{"formula": "CrFeMnLaN₄", "sg": "#25", "xc": "r2SCAN", "highest magnetic moment on any atom [Bohr magnetons]": 3.14, "saturation magnetic polarisation Js [T]": 0.00, "absolute DOS spin polarization at EF [%]": 0.00, "energy by which FM order is favored over the best competing order [meV per magnetic atom]": -99}
{"formula": "ordered In₀.₅Al₀.₅N", "sg": "#33", "xc": "the Wannier-Mott model (on r2SCAN's masses and permittivity)", "remark": "by the Wannier-Mott model", "calculated exciton binding energy Eb accounted for in the optical band gap [eV]": 0.07}
{"formula": "Co₁₃Ca₃C₂", "sg": "#191", "case": "double counting: fixed, bands: r2scan, kelvin: 600", "xc": "r2SCAN+DMFT at 600 K with a fixed double counting", "magnetic-ion character at the poorer band edge in DMFT, set to 0 if gapless or if a wide band determines the gap [%]": 0.00, "average long-lived magnetic moment of the Co atoms from DMFT [Bohr magnetons]": 0.53}
{"formula": "BiCoMn2O6", "sg": "C2221", "xc": "r2SCAN+U+rVV10", "V/N [Å³/atom]": 11.4}
{"formula": "MnFe", "sg": "Imma", "xc": "r2SCAN", "V/N [Å³/atom]": 13.1}
{"formula": "ScZr3N5", "sg": "C2/m", "xc": "r2SCAN", "formation energy from the elements [eV/atom]": -1.87}
{"formula": "W₈Cu₁₀O₂₉", "sg": "#12", "xc": "HSE06", "calculated minimum direct band gap [eV]": 1.01, "calculated Eg (with SOC) [eV]": 0.84, "D_calc [g/cm^3]": 6.70, "decomposition energy (negative if stable) [meV per atom]": 13}
{"formula": "Ni₂ScSiB₂", "sg": "#65", "xc": "r2SCAN", "formation energy from the elements [eV/atom]": -0.44}
{"formula": "cuprous oxide", "sg": "#224", "xc": "r2SCAN", "net magnetization [Bohr magnetons per atom]": 0.00}
{"formula": "TiIn₂MgNa₄Se₂S₆", "sg": "#12", "xc": "HSE06", "calculated minimum direct band gap [eV]": 1.84, "D_calc [g/cm^3]": 3.71, "decomposition energy (negative if stable) [meV per atom]": 40}
{"formula": "TiGaIn₃Fe₆MnO₁₈", "sg": "#7", "xc": "r2SCAN+U", "magnetization allowing for noncollinear spins [T]": 0.02, "net magnetic moment per magnetic atom with unconstrained spin directions [Bohr magnetons]": 0.07}
{"formula": "Lu₂NiO₅", "sg": "#12", "xc": "r2SCAN+U", "formation energy from the elements [eV/atom]": -2.71}